| Crystal | System | Method | Remark | ¹⁷O QCC (C_Q) [MHz] | EFG asymmetry parameter η |
|---|---|---|---|---|---|
| amorphous InGaZnO<sub>4</sub> generated with a cooling rate of 3 K/ps | O atom (bonded to 1 In and 2 Ga; 2.60 Å from the defect) at interstitial H (charge -1; as H on metal; nearest metals In at 1.8 Å, Ga at 2.1 Å, Ga at 2.6 Å, Ga at 2.8 Å and Ga at 2.8 Å) | r2SCAN | such values missed their lab check; a learned potential made the glass; usually not the lowest form at this charge; includes a lasting rearrangement of the glass | -3.95 | 0.62 |